Crystal; Symmetry; Case; Method; Result
FeCo3Ga2; P4/mmm; Cu(Fe), on 1 of 4 sublattice sites; DFT-PBEsol; "lattice constant a 2.847 Å; lattice constant c 8.350 Å; mean distance from the doped site to its 8 nearest neighbours 2.449 Å; change in volume per atom -0.518 %"
Ba2Ag3Sn5; C222; La substituting for Ba, 1 in 6; DFT (r2SCAN); "lattice constant a 7.156 Å; lattice constant b 7.312 Å; lattice constant c 10.90 Å; mean distance from the doped site to its 17 nearest neighbours 3.758 Å; change in volume per atom -1.168 %"